PBE+D3(BJ) run on Hf2ZrSe3Te3 in Cm, #8, atomically thin sheet, 2 layers finished: mean distance to the nearest neighbour = 2.733 Å, height between the outermost atoms = 10.15 Å, mean spacing of the layers = 6.448 Å
DFT-PBE run on HfZr2N3 in I4/mmm, #139, (110) surface, 9.2 Å film finished: mean distance to the nearest neighbour = 2.213 Å, distance between the film's outermost nuclei = 7.015 Å, shortest distance between two atoms = 2.122 Å
DFT-PBE run on Li2MgAg4Zn in R-3m, #166, (10-10) surface, 6.6 Å film finished: mean distance to the nearest neighbour = 2.681 Å, distance between the film's outermost nuclei = 5.849 Å, shortest distance between two atoms = 2.535 Å
DFT-PBEsol run on Sc3Al2N5 in C2/m, #12, (100) surface, 13.2 Å film finished: mean distance to the nearest neighbour = 2.028 Å, distance between the film's outermost nuclei = 12.03 Å, shortest distance between two atoms = 1.856 Å